Simulation summary

AlAgSiSe4 in I-4, #82 was studied in PBEsol, where its mean electron mass equals 0.20 electron masses.
Within PBEsol, Nb4Sr5O15 in P-3m1, #164 is found to have a mean electron mass of 0.77 electron masses.
Within r2SCAN, HgNa2F4 in C2/m, #12 is found to have a mean electron mass of 0.73 electron masses.
Within PBEsol, V2Ca2O7 in C2/m, #12 is found to have a mean electron mass of 1.92 electron masses.
Al3GaS2Se4 in P1 was studied in PBEsol (remark: doubtful: it relaxed to a cell whose proportions differ from the given one's by over 8%), where its mean electron mass equals 0.21 electron masses.
Na6AsPS8 in Pm was studied in TPSS (remark: doubtful), where its mean electron mass equals 2.31 electron masses.
Within PBEsol+D3(BJ), Al2PAs in I-42d (remark: doubtful) is found to have a mean electron mass of 0.31 electron masses.
Cs2Rb2K4PdPt3Te8 in P1 was studied in r2SCAN (remark: doubtful), where its mean electron mass equals 0.54 electron masses.